r²SCAN gives the complex formed by Al on the Si site and Al on the Si site in orthorhombic N2OSi2 in Cmc21, no. 36 (charge 0, C1 symmetry, local vibrational mode: the 2nd highest of 2, mainly a stretch of N-Al, in a phonon gap) (remark: its lab check passed, but had no case like this; a nearby empty level may soften the modes too much; may lie within the host's longitudinal optical band) a vibrational frequency in the harmonic approximation of 796 cm-1.

rev-vdW-DF2 gives an ordered monolayer of the phosphonic acid C4H11O3P (R-PO(OH)2 → RPO3H* + ½ H2, R = butyl) on adsorbate-free NiAl(110) (3.46 molecules per nm², 2 per cell) (remark: this kind of calculation missed its lab check) a monolayer height, measured from the uncoated surface's highest atom to the molecules' highest atom with H omitted of 6.9 Å.